Simulation summary

Formula, Case, Functional, Remark, Result
AlI3 adsorbed on Al-terminated γ-TiAl(110) precovered with 17.5 Al per nm², A = 1.37 nm², RPBE//rev-vdW-DF2, the same calculation in rev-vdW-DF2 missed its lab check on clean surfaces, adsorption energy (negative if bound) -0.85 eV
Si2Cl6 adsorbed on Ni-terminated δ-Ni2Si(100) (axes b < a < c) precovered with 22.9 Ni per nm², 1.05 nm² cell, optB88-vdW//rev-vdW-DF2, the same calculation in rev-vdW-DF2 missed its lab check on clean surfaces, adsorption energy (negative if bound) -1.31 eV; change in adsorption energy from the clean surface (positive if weaker) -0.12 eV
acetylacetone (enol) adsorbed on bare GaP(110), "coverage 0.80 per nm², intact", r2SCAN+rVV10 in VASP, this method missed its lab check, adsorption energy (negative if bound) -1.15 eV
atomic N adsorbed on bare zinc-blende ZnS(110), adsorbate loading of 0.82 per nm², HSE06-D3//r2SCAN+rVV10, the same calculation in r2SCAN+rVV10 missed its lab check; a bond of the surface opens, adsorption energy (negative if bound) -2.08 eV; adsorption energy (against half a free N2 molecule) 2.82 eV
NH₃(ads) on CH₂CHCH₂-precovered Rh(211) with a CH₂CHCH₂ areal density of 2.8 × 10^14 cm⁻², A = 1.07 nm², r2SCAN+rVV10//rev-vdW-DF2, the same calculation in rev-vdW-DF2 missed its lab check on clean surfaces; the slab's lower magnetic state isn't used, adsorption energy (negative if bound) -1.03 eV; change in adsorption energy from the clean surface (positive if weaker) 0.30 eV
"GaMe3 adsorbed on hydroxylated tetragonal SrTiO3(001), SrO-ended, with 3.3 OH that bridge two Sr and 3.3 lattice OH per nm²", "not dissociated, surface concentration 0.83E14 cm-2", HSE06-D3//r2SCAN+rVV10, "not checked against measurements; the real surface's reconstruction is left out; the surface is metastable, as it has a lower form; a bond of the surface opens", adsorption energy (negative if bound) -1.95 eV
"ZnEt2 adsorbed on GaN(10-10), with one OH on each top Ga and one H on each top N", "not dissociated, surface concentration 1.01E14 cm-2", ωB97M-V//r2SCAN+rVV10, not checked against measurements, adsorption energy (negative if bound) -1.02 eV
"AlCl₃ adsorbed on the ZrAl₃(110) surface, D0₂₃ structure, Al-terminated", -, rev-vdW-DF2, this method missed its lab check, "adsorption energy (negative if bound) -2.21 eV; formation energy (against Al(s), HCl(g) and H2(g)) -5.22 eV"